We ran HSE06 ΔSCF on r2SCAN geometries on Cl at the Se position complexed with Mo at the W position in 2H-Se₂W (space group #194) (2H polytype, at the measured lattice, charge +1, atom: Mo with 1 Cl at 2.47 Å and 5 Se at 2.52 to 2.53 Å, part of the defect) (remark: such values missed their lab check, which had only other elements) and found that its Mo 3d XPS chemical shift vs. Mo on the W site (q = 0) is 0.62 eV.
We ran r2SCAN ΔSCF on HSE06+D3(BJ) geometries on a Mo atom (bonded to 5 S at 2.37 to 2.39 Å; 2.4 Å from the defect's centre; 2.9 Å into the monolayer MoS2 from the other interface) at an S vacancy (charge -2; spin moment 2 μB; 1.6 Å into the monolayer MoS2 from the interface) in a stack of amorphous Al2O3 on monolayer MoS2 (remark: atoms' shifts narrowly missed their lab check; one small model of the interface; the mean of any spin-split line) and found that its ΔE_B(Mo 3d) relative to the mean defect-free monolayer MoS₂ line is -1.61 eV.